DFT results

compound, symmetry, case, method, net spin moment [μB/atom]
CrSeBr, Pmmn, -, r²SCAN+rVV10, 1.00
VPt₃, "P6₃/mmc, no. 194", "(0001) facet, slab thickness = 8.9 Å", AM05, 0.18
Heusler NdCu₂In, -, -, PBEsol+SOC, 0.81
Mn3Si, Pmmn, "(100) surface, 10.2 Å film", r²SCAN, 1.66